First-principles data

* pristine Ru(0001), reaction [C2H5S]* + HfCl4 → Cl* + [C2H5S]HfCl3 at a full inhibitor layer of diethyl disulfide (bound by Et2S2 → 2 C2H5S*; 2.5 per nm²), surface cell area 1.57 nm²: r2SCAN+rVV10 (remark: not checked against measurements) reaction energy including product desorption, relative to the separated reactants 1.26 eV
* reaction MoH(EtCp)* → MoH* + (EtCp)* on Mo(110): r2SCAN+rVV10//rev-vdW-DF2 (remark: this method puts whole depositions too far uphill) surface reaction energy ΔE, each adsorbate in its own cell 0.23 eV